## Na2LiGaAs2 (space group No. 64), Ge_As (site 1 of 2), 1 of 8 replaced
DFT-HSE06 results
remark: doubtful: a missing or small moment may come from starting with too little spin, or none
calculated largest eigenvalue gap in the neighborhood of the Fermi level: 0.950 eV
calculated E_gap (HOMO-LUMO): 0.000 eV
total spin magnetic moment of the cell: 0.000 μ_B
largest on-site spin moment: 0.000 μ_B

## PtSnSe (space group No. 198)
DFT-PBE results
a-axis lattice constant: 6.362 Å
D_calc: 10.13 g/cm3
mean NN distance: 2.635 Å
minimum interatomic distance: 2.619 Å